Q: What does GGA-PBEsol give for Ag2CuPS4 (I-4)?
A: The electron band mass is 0.19 m_e.

Task: estimate the r²SCAN result for Ta3W2Mo (Cmm2).
Answer: a 3.219 Å, cell length b 4.623 Å, lattice constant c 13.54 Å, crystallographic density D_x 16.59 g/cm³ and nearest-neighbor distance averaged over all atoms 2.736 Å